Simulation summary

dysprosium monoselenide, (001) slab, approx. thickness 12 Å, Y instead of the outermost Dy / GGA-PBEsol / average nearest-neighbor distance 2.798 Å / height difference Δz between the highest and lowest atoms 8.949 Å / nearest-neighbor distance between a substituted site and the rest of the film 2.719 Å
rhombohedral Sc4Zn3Al (R-3m, rhombohedral) / GGA-PBEsol / density of states N(E) averaged over approximately EF ± 0.2 eV 0.795 states/eV per atom / polycrystalline shear modulus in the Voigt-Reuss-Hill approximation 49.12 GPa / aggregate Young's modulus Y (VRH) 123.1 GPa / second-order elastic constant C11 169.1 GPa / second-order elastic constant C12 50.02 GPa / second-order elastic constant C13 29.40 GPa